Simulation summary

| Crystal | Space group | System | Method | Remark | Polycrystalline P-wave velocity [km/s] | vt (polycrystal) [km/s] | Debye temperature ΘD from the average sound velocity [K] |
|---|---|---|---|---|---|---|---|
| AlFeSn | I4mm, tetragonal | - | r²SCAN | - | 5.340 | 2.902 | 387.1 |
| Lu2ScO2 | I4/mmm | on the lattice of Lu2BiO2 | SevenNet-0 (machine-learned potential) | - | 2.850 | 1.701 | 207.9 |
| H6TiZn | Fm-3m, cubic | - | vdW-DF | doubtful: the cell is unstable against strain in DFT | 5.753 | 3.067 | 444.4 |
| InSnTi6 | Pm-3, cubic | - | SevenNet-l3i5 (machine-learned potential) | - | 5.040 | 2.075 | 266.7 |
| Fe2Rh5Si | Pbam, orthorhombic | - | GGA-PBEsol | - | 5.987 | 3.030 | 430.2 |
| Co2MgSi | Fm-3m, cubic | - | PET-OMat-S (machine-learned potential) | - | 6.691 | 3.674 | 538.8 |
| Al2OTi6 | Fm-3m, cubic | on the lattice of Ti6In2O | GGA-PBEsol | - | 6.635 | 3.658 | 485.3 |
| InIr7 | Fm-3m, cubic | - | SevenNet-0 (machine-learned potential) | - | 4.500 | 1.918 | 261.0 |
| LuRu | Pm-3m, cubic | on the lattice of ScRu | PET-OMat-S (machine-learned potential) | - | 4.534 | 2.203 | 289.1 |
| Cl6Rb2Se | Fm-3m, cubic | - | PET-MAD-S 1.6 (machine-learned potential) | - | 2.915 | 1.653 | 179.2 |
| Al4CoMgO8 | F-43m, cubic | - | MACE-MPA-0 (machine-learned potential) | - | 8.952 | 4.898 | 761.5 |
| Cl3CsHg | Pm-3m, cubic | on the lattice of CsPbCl3 | LDA | - | 2.479 | 1.448 | 147.2 |